1. trigonal AlSiCN in P3m1, trigonal: DFT (r2SCAN) upper limit of the energy barrier to polarisation reversal 309 meV atom⁻¹, intrinsic coercive field E$_{c}$ (upper bound) 50.6 MV/cm, energy of the nonpolar reference structure relative to the polar phase 309 meV atom⁻¹